First-principles data

When CsCl-type caesium auride (uniaxial strain ∥ [110]: +2%) is calculated with DFT (PBE), the ε_s is 10.6.

We ran DFT (PBEsol) on Al5Cu in P-3m1, #164 (uniaxial strain ∥ [0001]: -4.5%) (remark: doubtful) and found that its near-Fermi-level density of states (DOS, window half-width ≈ 0.4 eV) is 0.337 states/eV per atom and its total energy per atom referenced to zero strain is 5.977 meV atom⁻¹.